Calculated properties

| Crystal | Case | Theory | Remark | Result |
|---|---|---|---|---|
| glassy InGaZnO₄ | O atom (bonded to 1 In, 1 Ga and 1 Zn at 1.84 to 2.13 Å) (the higher in coupling of 2 such), defect-free, melt-quenched sample 5 | r²SCAN with semicore states | such values missed their lab check; a learned potential made the glass | nuclear quadrupole coupling constant C_Q of ¹⁷O 3.94 MHz |
| pair of neutral P and Sb atoms in vacuum | pair energy minus the sum of the isolated-atom energies, lowest state found | scalar-relativistic ωB97M-V | not checked against measurements | interaction energy at a separation of 1.3 Å 36.60 eV; interaction energy at a separation of 1.4 Å 23.21 eV; interaction energy at a separation of 1.5 Å 13.72 eV; interaction energy at a separation of 1.6 Å 7.133 eV; interaction energy at a separation of 1.8 Å -0.219 eV; interaction energy at a separation of 2 Å -2.975 eV |
| hcp Ru(0001) / about 10 Å of melt-quenched Ta / hcp Ru(0001) junction | ground state among 3 small samples only, first-named layer at the bottom, close-packed rows parallel across the stack | r2SCAN meta-GGA | a learned potential made the glass | net Bader charge per unit area of the lower Ru -5.1 e/nm²; Q_Bader/A of the Ta 10.3 e/nm²; net Bader charge per unit area of the upper Ru -5.1 e/nm² |
| Cl⁻ formation from gaseous SnCl₃ by electron-induced ion-pair dissociation, leaving SnCl₂⁺ | - | PBE0-D3(BJ)//ωB97X-D3(BJ) | not checked against measurements | thermochemical reaction threshold ΔE(0 K) 8.24 eV |
| clean RuAl(110) surface | O atom (in C4H10AlO; bonded to C and Al, and to Al of the surface) of reacted AlMe2(OiPr) (split into C4H10AlO (on Al and Ru) and CH3 (on Ru)), surface coverage 1.00 nm⁻² | r²SCAN on r²SCAN+rVV10 geometries | other products may be lower | ground-state Bader charge of O -1.47 e; net Bader charge of the core-ionized oxygen atom, core-hole charge included -0.88 e; increase in the adsorbate's Bader electron population with the core hole (an overestimate of the charge transfer) 0.45 |
| polar o-phase of Hf₀.₅Zr₀.₅O₂ (space group Pca2_1) doped with W at 12.5% of cation sites and charge-balanced by vacancies on 6.25% of cation sites | zero stress, single Zr₁₄Hf₁₂W₄O₆₄ SQS, homogeneous polarization switching via the tetragonal phase | DFT-LDA | the same calculation in r2SCAN+rVV10 missed its lab check; the polar phase is strongly distorted; the tetragonal structure is distorted; real films switch at far lower fields | ideal coercive field from the steepest point of the switching energy profile, forward 24.3 MV/cm; theoretical intrinsic coercivity from the steepest slope of the polarization-reversal path, backward 19.8 MV/cm |
| α-cristobalite SiO₂(101) surface with 4.9 single silanol groups per nm² | band of the antisymmetric N-H stretch of NH2 bonded to Hf (one mode per cell) at the reacting site after the step O-HfCl3* + NH3 → O-HfCl2(NH2)* + HCl (earlier: HfCl4 binds at O-H and loses Cl as HCl), simulation cell of 1.6 nm² | r²SCAN+rVV10 | not checked against measurements; the product may have lower forms | infrared intensity per cell for polarization perpendicular to the surface 7.9 km/mol |
| rupture of the B–O bond of B(OH)₂-OSi(OH)₃ (a molecular model of borosilicate glass) by the HF₂⁻ anion in water | with 3 extra explicit water molecules and 1 M etchant, via an associative route | LC-ωPBE-D3(BJ)/SMD//B3LYP-D4 | this method missed its lab check | Gibbs free energy of the product complex relative to the separated reactants at 25 °C 18.6 kJ mol⁻¹ |